{"compound": "SrGd2O4", "space_group": "Pnma", "system": "Sr 3d core level, reference: strontium, in space group 225", "method": "r2SCAN", "binding energy from the valence band top [eV]": 131.43, "binding energy shift [eV]": -2.77, "initial state part of the shift [eV]": -4.28, "screening part of the shift [eV]": 1.51}
{"compound": "cubic indium tin oxide (In2Sn2O7)", "space_group": "Fd-3m", "method": "r2SCAN + spin-orbit coupling", "remark": "The undoped crystal's own electrons and holes change the coefficient by 10 μV/K or more up to 10¹⁸ per cm³ at 900 K, and the second set's often at heavier doping and lower temperature too. Those values hang on the gap, and on giving electrons and holes the same relaxation time. r2SCAN usually makes a gap too narrow. HSE06 gives these bands a gap of 1.96 eV", "undoped Seebeck coefficient with scattering by density of states (600 K) [μV/K]": -872, "undoped Seebeck coefficient with scattering by density of states (900 K) [μV/K]": -565}
{"compound": "PbFCl-type ZrOS", "method": "r2SCAN + spin-orbit coupling", "undoped conductivity over relaxation time (a, 600 K) [×10¹⁸ per Ω m s]": 6.7e-05, "undoped conductivity over relaxation time (a, 900 K) [×10¹⁸ per Ω m s]": 0.0054, "undoped conductivity over relaxation time (c, 600 K) [×10¹⁸ per Ω m s]": 3e-05, "undoped conductivity over relaxation time (c, 900 K) [×10¹⁸ per Ω m s]": 0.0023}
{"compound": "rhombohedral lithium dysprosium sulfide (LiDyS2)", "space_group": "R-3m", "system": "holes", "method": "r2SCAN + spin-orbit coupling", "Seebeck coefficient at 900 K (doping 1e+18 per cm³) [μV/K]": 712, "Seebeck coefficient at 900 K (doping 1e+19 per cm³) [μV/K]": 514, "Seebeck coefficient at 900 K (doping 1e+20 per cm³) [μV/K]": 319, "Seebeck coefficient at 900 K (doping 1e+21 per cm³) [μV/K]": 153}
{"compound": "Ag2BeSnSe4", "space_group": "I-4", "method": "r2SCAN and r2SCAN+rVV10", "highest polar longitudinal frequency [cm-1]": 484}
{"compound": "trigonal Eu2H3Br", "space_group": "P-3m1", "system": "at 300 K", "method": "r2SCAN", "cubic forces at classical thermal displacements percent of harmonic": 19, "four phonon percent of heat carrying phonons scattering": 25, "tunnelling percent of conductivity": 5}
{"compound": "hexagonal BaAl(BO3)F2", "space_group": "P-62c", "method": "r2SCAN", "static permittivity": 8.9}
{"compound": "orthorhombic scandium selenide (Sc2Se3)", "space_group": "Immm", "method": "r2SCAN", "highest phonon frequency [cm-1]": 312, "highest longitudinal phonon frequency at gamma [cm-1]": 312, "mean phonon frequency [cm-1]": 161, "Debye temperature of the mean phonon frequency [K]": 310, "widest phonon gap [cm-1]": 0, "zero point energy [meV/atom]": 30.0}
{"compound": "rutile MgF2", "method": "r2SCAN", "band gap's slope at 300 K (by vibrations at a fixed lattice) [meV/K]": -1.03, "band gap's zero point shift (by vibrations at a fixed lattice) [meV]": -810, "band gap's shift at 300 K (by vibrations at a fixed lattice) [meV]": -954}
{"compound": "Bi4O4Se3", "space_group": "Amm2", "system": "holes", "method": "r2SCAN + spin-orbit coupling", "remark": "The undoped crystal's own electrons and holes change the coefficient by 10 μV/K or more up to 10¹⁹ per cm³ at 600 K and up to 10¹⁹ at 900 K, and the second set's often at heavier doping and lower temperature too. Those values hang on the gap, and on giving electrons and holes the same relaxation time. r2SCAN usually makes a gap too narrow. HSE06 gives these bands a gap of 0.71 eV", "Seebeck coefficient at 900 K (doping 1e+18 per cm³) [μV/K]": 100, "Seebeck coefficient at 900 K (doping 1e+19 per cm³) [μV/K]": 190, "Seebeck coefficient at 900 K (doping 1e+20 per cm³) [μV/K]": 211, "Seebeck coefficient at 900 K (doping 1e+21 per cm³) [μV/K]": 47}
{"compound": "monoclinic strontium bismuth indium oxide (Sr2BiInO6)", "space_group": "P2_1/c", "system": "electrons", "method": "HSE06 + spin-orbit coupling", "Seebeck coefficient at 900 K (doping 1e+18 per cm³) [μV/K]": -529, "Seebeck coefficient at 900 K (doping 1e+19 per cm³) [μV/K]": -333, "Seebeck coefficient at 900 K (doping 1e+20 per cm³) [μV/K]": -152}
{"compound": "monoclinic Sr2Bi2O2S3", "space_group": "C2/m", "method": "r2SCAN", "isochoric specific heat at 298 K [J/(g K)]": 0.283}
{"compound": "Ta5Ni4P4", "space_group": "I4/m", "method": "r2SCAN", "thermal pressure at 300 K (a) [MPa/K]": 5.3, "thermal pressure at 300 K (b) [MPa/K]": 5.3, "thermal pressure at 300 K (c) [MPa/K]": 5.8}
{"compound": "tetragonal Ca2GeB2O7", "space_group": "P-42_1m", "system": "at 300 K", "method": "r2SCAN", "lattice thermal conductivity within one 100 nm grain (a) [W/(m K)]": 4.9, "lattice thermal conductivity within one 100 nm grain (b) [W/(m K)]": 4.9, "lattice thermal conductivity within one 100 nm grain (c) [W/(m K)]": 4.0}
{"compound": "rhombohedral rubidium gold antimonide (Rb3Au3Sb2)", "space_group": "R-3m", "system": "electrons", "method": "r2SCAN + spin-orbit coupling", "Seebeck coefficient at 300 K (doping 1e+18 per cm³) [μV/K]": -371, "Seebeck coefficient at 300 K (doping 1e+19 per cm³) [μV/K]": -184, "Seebeck coefficient at 300 K (doping 1e+20 per cm³) [μV/K]": -69, "Seebeck coefficient at 300 K (doping 1e+21 per cm³) [μV/K]": -42}
{"compound": "Sn2(PO4)Cl", "space_group": "Ama2", "method": "r2SCAN", "theoretical least direct gap [eV]": 3.01, "theoretical band gap with spin-orbit coupling [eV]": 2.95}